Compound; Symmetry; Case; Theory; Result
MoSi2-type TaNi2; -; (100) biaxial strain, ε = +1.5%; PW91; "average DOS within approximately ±0.2 eV of the Fermi level 0.472 states/eV per atom; Fermi velocity averaged over the Fermi surface 3.959 10⁵ m/s"
TiSiO4; Cmmm; +1% biaxial strain in the (001) plane; DFT-HSE06; calculated smallest direct gap 2.600 eV